Computed values

With ωB97X-D3(BJ), we obtain for the pre-reaction complex of the gas-phase ligand exchange HfH2Cl2 + AlH3 → HfH3Cl + AlH2Cl (singlet) a Mayer bond index of the additional H–Al bond joining the two reactants of 0.63 and a net charge of the first reactant fragment from Hirshfeld population analysis of -0.12 e.